DFT results

When LiLaNpO₅ [C2/c, No. 15] is calculated with r²SCAN, the net magnetic moment is 0.00 μB per atom. When NiMn₅O₄(BO₃)₂ [Pmc2₁, No. 26] is calculated with r2SCAN+U, the net magnetic moment is 0.00 μB per atom. We ran r²SCAN on LiYb₂IrO₆ [P2₁/c, No. 14] and found that its net magnetic moment is 0.00 μB per atom. We ran r²SCAN on CrHfN₂ [I4₁/amd, No. 141] and found that its net magnetic moment is 0.72 μB per atom. When Mn₂P (dimanganese phosphide) [Pnma, No. 62] is calculated with r²SCAN, the net magnetic moment is 1.70 μB per atom. When La₇Co₂Ag₂ [Cmmm, No. 65] is calculated with r²SCAN, the net magnetic moment is 0.00 μB per atom. We ran r²SCAN on Sc5GaSn3 [P63/mcm] and found that its net magnetic moment is 0.00 μB per atom. We ran r²SCAN on breathing pyrochlore LiInCr₄S₈ and found that its net magnetic moment is 0.86 μB per atom. We ran r²SCAN on Ba₂EuPaO₆ [P2₁/c, No. 14] and found that its net magnetic moment is 0.60 μB per atom. When Ti₈RhBi₂ [C2/m, No. 12] is calculated with r²SCAN, the net magnetic moment is 0.00 μB per atom. We ran r2SCAN+rVV10 on C24H32FeN8O4 [P-1] and found that its net magnetic moment is 0.00 μB per atom. We ran r2SCAN+U on NaCoGaF₆ [P-31c, No. 163] and found that its net magnetic moment is 0.33 μB per atom.